Relaxed structures from a DFT study of N at the Σ7 (321)[-111] symmetric tilt grain boundary in bcc W

They can include metastable forms and reference structures, such as a clean host or a free molecule. Learned potentials proposed many of the starting structures, and made any amorphous part.

A slab (NW150), relaxed in r2SCAN with the first 20 atoms held:
151
Lattice="7.3185 6.8458 0 -6.4037 6.8458 0 0 0 37.47" pbc="T T F"
W -4.955 8.103 17.14
W -2.21 8.103 17.14
W 0.534 8.103 17.14
W 3.279 8.103 17.14
W 6.023 8.103 17.14
W -4.148 5.714 18.23
W -1.404 5.714 18.23
W 1.34 5.714 18.23
W 4.085 5.714 18.23
W 0.426 12.56 18.23
W 0.452 1.221 19.475
W -3.207 8.066 19.475
W -0.463 8.066 19.475
W 2.282 8.066 19.475
W 5.026 8.066 19.475
W -3.259 3.733 19.985
W -0.514 3.733 19.985
W 2.23 3.733 19.985
W -1.43 10.579 19.985
W 1.315 10.579 19.985
N 2.592 4.565 5.623
W 1.154 5.624 6.43
W 4.106 5.476 6.474
W -4.173 5.551 6.495
W -1.5 5.587 6.491
W 0.458 12.396 6.5
W 2.295 3.201 7.182
W -0.485 3.192 7.273
W -1.316 9.99 7.288
W 1.388 9.99 7.259
W 4.095 9.995 7.254
W 2.358 7.552 7.94
W 0.531 0.742 7.964
W -3.146 7.596 7.959
W -0.389 7.58 7.978
W 5.104 7.581 7.953
W -2.26 5.134 8.871
W 0.476 5.12 8.86
W 3.246 5.123 8.866
W -0.399 11.977 8.859
W 2.337 11.976 8.867
W -1.314 2.677 9.688
W 1.433 2.677 9.696
W -2.237 9.527 9.696
W 0.523 9.519 9.7
W 3.261 9.519 9.694
W -4.061 7.09 10.534
W -1.318 7.084 10.54
W 1.434 7.08 10.529
W 4.181 7.081 10.531
W 6.922 7.085 10.533
W -3.166 4.629 11.42
W -0.425 4.634 11.412
W 2.319 4.631 11.411
W -1.337 11.477 11.414
W 1.408 11.479 11.418
W 0.496 2.194 12.229
W -3.163 9.036 12.239
W -0.419 9.035 12.236
W 2.328 9.031 12.238
W 5.072 9.034 12.235
W -4.997 6.588 13.083
W -2.253 6.589 13.083
W 0.492 6.587 13.083
W 3.237 6.585 13.083
W 5.982 6.588 13.084
W -1.339 4.145 13.963
W 1.405 4.146 13.958
W 4.151 4.147 13.959
W 0.493 10.992 13.962
W 3.236 10.992 13.96
W -0.415 1.722 14.737
W -4.076 8.569 14.734
W -1.329 8.568 14.736
W 1.416 8.567 14.735
W 4.159 8.567 14.737
W -3.181 6.085 15.615
W -0.436 6.084 15.614
W 2.308 6.083 15.613
W 5.053 6.084 15.614
W 1.394 12.929 15.615
W -2.299 3.697 16.597
W 0.446 3.696 16.602
W 3.189 3.697 16.599
W -0.469 10.542 16.599
W 2.276 10.542 16.602
W -4.14 6.104 21.025
W -1.395 6.104 21.025
W 1.349 6.104 21.024
W 4.094 6.104 21.024
W 0.435 12.95 21.025
W -1.389 1.75 21.888
W 1.355 1.75 21.888
W -2.304 8.596 21.888
W 0.44 8.596 21.888
W 3.185 8.596 21.888
W -2.315 4.165 22.655
W 0.43 4.165 22.655
W 3.174 4.165 22.656
W -0.485 11.011 22.655
W 2.26 11.01 22.655
W -5.978 6.611 23.547
W -3.234 6.611 23.547
W -0.489 6.611 23.547
W 2.255 6.611 23.547
W 4.999 6.611 23.547
W -0.49 2.22 24.382
W 2.254 2.22 24.382
W -1.405 9.065 24.382
W 1.34 9.065 24.382
W 4.084 9.065 24.382
W -4.147 4.65 25.21
W -1.403 4.65 25.21
W 1.342 4.65 25.21
W 4.086 4.65 25.21
W 0.427 11.496 25.21
W -5.063 7.1 26.06
W -2.319 7.1 26.06
W 0.425 7.1 26.06
W 3.17 7.1 26.06
W 5.914 7.1 26.06
W -2.295 2.71 26.93
W 0.449 2.71 26.93
W -3.21 9.556 26.93
W -0.466 9.555 26.93
W 2.279 9.555 26.93
W -3.209 5.145 27.772
W -0.465 5.145 27.772
W 2.28 5.145 27.772
W 5.024 5.145 27.772
W 1.365 11.99 27.772
W -0.479 0.751 28.61
W -4.139 7.597 28.61
W -1.394 7.597 28.61
W 1.35 7.597 28.61
W 4.095 7.597 28.61
W -1.376 3.199 29.504
W 1.368 3.199 29.504
W -2.291 10.045 29.504
W 0.454 10.045 29.504
W 3.198 10.045 29.504
W -5.117 5.627 30.21
W -2.373 5.627 30.21
W 0.372 5.627 30.21
W 3.116 5.627 30.21
W 5.861 5.627 30.21
W 0.348 1.179 30.966
W -3.311 8.025 30.966
W -0.567 8.025 30.966
W 2.178 8.025 30.966
W 4.922 8.025 30.966

A slab (NW150), relaxed in r2SCAN with the first 20 atoms held:
151
Lattice="7.3185 6.8458 0 -6.4037 6.8458 0 0 0 37.47" pbc="T T F"
W -4.955 8.103 17.14
W -2.21 8.103 17.14
W 0.534 8.103 17.14
W 3.279 8.103 17.14
W 6.023 8.103 17.14
W -4.148 5.714 18.23
W -1.404 5.714 18.23
W 1.34 5.714 18.23
W 4.085 5.714 18.23
W 0.426 12.56 18.23
W 0.452 1.221 19.475
W -3.207 8.066 19.475
W -0.463 8.066 19.475
W 2.282 8.066 19.475
W 5.026 8.066 19.475
W -3.259 3.733 19.985
W -0.514 3.733 19.985
W 2.23 3.733 19.985
W -1.43 10.579 19.985
W 1.315 10.579 19.985
N -5.64 6.642 5.885
W 0.224 12.345 6.413
W 3.987 5.532 6.474
W -4.104 5.629 6.491
W -1.366 5.568 6.496
W 1.32 5.555 6.502
W 4.128 9.993 7.248
W -0.457 3.171 7.259
W 2.279 3.158 7.281
W -1.38 9.993 7.261
W 1.377 10.018 7.26
W 0.519 0.721 7.835
W -3.108 7.584 8.002
W -0.379 7.585 7.973
W 2.338 7.578 7.978
W 5.071 7.555 7.957
W -2.236 5.123 8.857
W 0.501 5.123 8.875
W 3.231 5.118 8.871
W -0.448 11.969 8.874
W 2.325 11.969 8.854
W -1.305 2.665 9.69
W 1.433 2.68 9.698
W -2.224 9.521 9.712
W 0.521 9.527 9.692
W 3.268 9.528 9.692
W -4.069 7.078 10.53
W -1.312 7.082 10.543
W 1.43 7.086 10.54
W 4.176 7.086 10.53
W 6.926 7.085 10.514
W -3.167 4.63 11.408
W -0.423 4.627 11.418
W 2.324 4.631 11.424
W -1.337 11.479 11.413
W 1.404 11.479 11.413
W 0.497 2.186 12.234
W -3.162 9.034 12.237
W -0.416 9.035 12.242
W 2.327 9.038 12.237
W 5.072 9.034 12.235
W -4.997 6.588 13.08
W -2.255 6.585 13.083
W 0.492 6.587 13.087
W 3.238 6.588 13.084
W 5.981 6.589 13.08
W -1.339 4.146 13.96
W 1.406 4.146 13.963
W 4.15 4.146 13.966
W 0.492 10.994 13.958
W 3.236 10.992 13.958
W -0.414 1.721 14.734
W -4.075 8.565 14.736
W -1.33 8.568 14.737
W 1.415 8.569 14.736
W 4.161 8.569 14.735
W -3.181 6.084 15.613
W -0.437 6.084 15.614
W 2.307 6.084 15.616
W 5.053 6.085 15.614
W 1.393 12.93 15.612
W -2.299 3.696 16.599
W 0.446 3.696 16.599
W 3.191 3.697 16.599
W -0.468 10.542 16.602
W 2.275 10.543 16.597
W -4.14 6.104 21.025
W -1.395 6.104 21.024
W 1.349 6.104 21.025
W 4.093 6.104 21.025
W 0.434 12.95 21.024
W -1.39 1.75 21.888
W 1.355 1.75 21.888
W -2.304 8.596 21.888
W 0.44 8.596 21.888
W 3.184 8.596 21.888
W -2.315 4.165 22.656
W 0.429 4.165 22.656
W 3.174 4.165 22.656
W -0.485 11.011 22.655
W 2.259 11.011 22.655
W -5.979 6.611 23.548
W -3.234 6.611 23.548
W -0.49 6.611 23.548
W 2.254 6.611 23.547
W 4.999 6.611 23.548
W -0.491 2.22 24.382
W 2.254 2.22 24.382
W -1.405 9.065 24.382
W 1.339 9.065 24.382
W 4.083 9.065 24.382
W -4.148 4.65 25.21
W -1.403 4.65 25.21
W 1.341 4.65 25.21
W 4.086 4.65 25.21
W 0.426 11.496 25.21
W -5.064 7.1 26.06
W -2.32 7.1 26.06
W 0.425 7.1 26.06
W 3.169 7.1 26.06
W 5.913 7.1 26.06
W -2.296 2.71 26.93
W 0.448 2.71 26.93
W -3.211 9.555 26.93
W -0.467 9.555 26.93
W 2.278 9.555 26.93
W -3.21 5.145 27.772
W -0.465 5.145 27.772
W 2.279 5.145 27.772
W 5.024 5.145 27.772
W 1.364 11.99 27.772
W -0.48 0.751 28.61
W -4.139 7.597 28.61
W -1.395 7.596 28.61
W 1.35 7.597 28.61
W 4.094 7.597 28.61
W -1.377 3.199 29.504
W 1.368 3.199 29.504
W -2.292 10.045 29.504
W 0.453 10.045 29.504
W 3.197 10.045 29.504
W -5.118 5.627 30.211
W -2.373 5.627 30.211
W 0.371 5.627 30.211
W 3.115 5.627 30.211
W 5.86 5.627 30.211
W 0.347 1.179 30.966
W -3.312 8.025 30.966
W -0.567 8.025 30.966
W 2.177 8.025 30.966
W 4.921 8.025 30.966

A slab (NW150), relaxed in r2SCAN with the first 20 atoms held:
151
Lattice="7.3185 6.8458 0 -6.4037 6.8458 0 0 0 37.47" pbc="T T F"
W -4.955 8.103 17.14
W -2.21 8.103 17.14
W 0.534 8.103 17.14
W 3.279 8.103 17.14
W 6.023 8.103 17.14
W -4.148 5.714 18.23
W -1.404 5.714 18.23
W 1.34 5.714 18.23
W 4.085 5.714 18.23
W 0.426 12.56 18.23
W 0.452 1.221 19.475
W -3.207 8.066 19.475
W -0.463 8.066 19.475
W 2.282 8.066 19.475
W 5.026 8.066 19.475
W -3.259 3.733 19.985
W -0.514 3.733 19.985
W 2.23 3.733 19.985
W -1.43 10.579 19.985
W 1.315 10.579 19.985
W -4.159 5.557 6.501
W -1.415 5.557 6.501
W 1.33 5.557 6.501
W 4.074 5.557 6.501
W 0.415 12.402 6.501
W -0.473 3.158 7.253
W 2.271 3.159 7.253
W -1.388 10.004 7.253
W 1.356 10.004 7.253
W 4.101 10.004 7.253
W 0.518 0.73 7.963
W -3.141 7.576 7.963
W -0.397 7.576 7.963
W 2.348 7.576 7.963
W 5.092 7.576 7.963
W -2.242 5.127 8.859
W 0.502 5.127 8.859
W 3.246 5.127 8.859
W -0.413 11.973 8.859
W 2.332 11.973 8.859
W -1.315 2.678 9.691
W 1.43 2.678 9.691
W -2.229 9.523 9.691
W 0.515 9.523 9.691
W 3.259 9.524 9.691
W -4.059 7.082 10.535
W -1.314 7.082 10.535
W 1.43 7.082 10.535
W 4.175 7.082 10.535
W 6.919 7.082 10.535
W -3.169 4.63 11.416
W -0.424 4.63 11.416
W 2.32 4.63 11.416
W -1.339 11.476 11.416
W 1.405 11.476 11.416
W 0.495 2.189 12.237
W -3.164 9.035 12.237
W -0.419 9.034 12.237
W 2.325 9.035 12.237
W 5.069 9.034 12.237
W -4.998 6.587 13.084
W -2.254 6.587 13.084
W 0.49 6.587 13.084
W 3.235 6.587 13.084
W 5.979 6.587 13.084
W -1.338 4.146 13.96
W 1.406 4.146 13.96
W 4.151 4.146 13.96
W 0.492 10.992 13.96
W 3.236 10.992 13.96
W -0.415 1.722 14.735
W -4.074 8.568 14.735
W -1.33 8.568 14.735
W 1.415 8.568 14.735
W 4.159 8.568 14.735
W -3.18 6.084 15.613
W -0.436 6.084 15.614
W 2.308 6.084 15.614
W 5.053 6.084 15.614
W 1.393 12.93 15.614
W -2.299 3.697 16.599
W 0.445 3.697 16.599
W 3.19 3.697 16.599
W -0.469 10.543 16.599
W 2.275 10.543 16.599
W -4.141 6.104 21.024
W -1.397 6.104 21.024
W 1.348 6.105 21.025
W 4.092 6.105 21.026
W 0.434 12.95 21.023
W 1.354 1.749 21.888
W -1.391 1.75 21.887
W -2.306 8.596 21.889
W 0.439 8.596 21.887
W 3.183 8.596 21.887
W -2.316 4.166 22.656
W 0.429 4.164 22.654
W 3.172 4.164 22.655
W -0.487 11.01 22.655
W 2.259 11.011 22.654
W -5.981 6.612 23.548
W -3.235 6.612 23.549
W -0.492 6.612 23.548
W 2.252 6.611 23.545
W 4.997 6.609 23.542
W -0.492 2.219 24.382
W 2.252 2.22 24.385
W -1.406 9.065 24.383
W 1.337 9.065 24.382
W 4.083 9.064 24.383
W 1.34 4.648 25.21
W -4.151 4.654 25.21
W -1.404 4.652 25.208
W 4.085 4.651 25.213
W 0.424 11.497 25.209
W -5.059 7.102 26.066
W -2.319 7.103 26.067
W 0.423 7.101 26.06
W 3.169 7.1 26.058
W 5.915 7.101 26.067
W -2.306 2.719 26.924
W 0.443 2.712 26.932
W -3.211 9.546 26.936
W -0.469 9.558 26.936
W 2.275 9.562 26.928
W -0.469 5.146 27.768
W 2.279 5.142 27.77
W 5.018 5.139 27.766
W -3.207 5.154 27.767
W 1.367 11.993 27.773
W -0.517 0.745 28.564
W -4.164 7.598 28.631
W -1.398 7.599 28.624
W 1.35 7.593 28.606
W 4.082 7.601 28.603
W -1.38 3.18 29.496
W 1.365 3.182 29.48
W -2.29 10.039 29.524
W 0.46 10.054 29.498
W 3.189 10.052 29.494
W -5.096 5.636 30.187
W -2.346 5.627 30.209
W 0.39 5.616 30.199
W 3.113 5.623 30.203
W 5.861 5.663 30.191
W -0.512 8.024 30.977
W 2.186 8.018 30.964
W 4.905 8.037 30.978
W 0.32 1.194 31.052
W -3.242 8.024 31.097
N -4.673 8.139 32.312
